Calculated properties

surface reaction CH3CHCH2* → CH3CHCH* + H* over η2-CuAl(001) (Al/Cu termination, b < c < a setting) by rev-vdW-DF2 -> stretched C-H bond length in the TS geometry (bond breaking) 1.87 angstrom, modulus of the imaginary harmonic frequency of the transition structure on a rigid slab 625 cm⁻¹, net Bader charge of the adsorbate at the transition state -1.51 e, zero-point vibrational energy correction to the forward reaction barrier -0.17 eV
reaction Ir(MeCp)(chd)* → Ir(cyclo[C(CH2)CHCHCHCH])(chd)* + H* on Ir(211) precovered with 1.6 (MeCp) per nm², 1.82 nm² cell, chd: 1,3-cyclohexadiene by rev-vdW-DF2 -> stretched C-H bond length in the TS geometry (bond breaking) 1.50 angstrom, modulus of the imaginary harmonic frequency of the transition structure on a rigid slab 838 cm⁻¹, net Bader charge of the adsorbate at the transition state -0.09 e, zero-point vibrational energy correction to the forward reaction barrier -0.12 eV